Simulation summary

Calculations on an O atom (bonded to 2 In and 2 Zn; 3.52 Å from the defect) at an O vacancy (charge 0; the missing O was bonded to 3 In and 1 Zn; nearest metals In at 1.8 Å, Zn at 1.8 Å, In at 2.5 Å, In at 3.1 Å and Zn at 3.6 Å) in amorphous In-Ga-Zn oxide (In:Ga:Zn = 4:2:3) with r²SCAN (remark: such values missed their lab check; a learned potential made the glass) yield a quadrupole coupling C_Q of ¹⁷O of 3.12 MHz and a field-gradient asymmetry η of 0.34.
Calculations on an O atom (bonded to 1 In and 2 Ga; to 1 In and 3 Ga without the defect; 2.52 Å from the defect) at an O vacancy (charge +2; the missing O was bonded to 2 In and 1 Ga; nearest metals Ga at 2.4 Å, In at 2.5 Å, In at 2.5 Å, Ga at 3.0 Å and Zn at 3.1 Å) in amorphous InGaZnO4 with LAK on r2SCAN geometries (remark: such values missed their lab check; a learned potential made the glass) yield a quadrupole coupling C_Q of ¹⁷O of 3.63 MHz.
With r²SCAN, we obtain for an O atom (bonded to 2 In and 1 Ga at 1.89 to 2.15 Å) in amorphous In-Ga-O with In:Ga = 1:2 (defect-free quenched configuration #1) (remark: such values missed their lab check; a learned potential made the glass) a quadrupole coupling C_Q of ¹⁷O of 4.90 MHz and a field-gradient asymmetry η of 0.76.
Calculations on an O atom (bonded to 3 In and 1 Zn at 1.99 to 2.26 Å) in amorphous oxide with a metal composition of In:Ga:Zn = 5:1:6 (defect-free quenched configuration #2) with LAK on r2SCAN geometries (remark: such values missed their lab check; a learned potential made the glass) yield a quadrupole coupling C_Q of ¹⁷O of 3.08 MHz.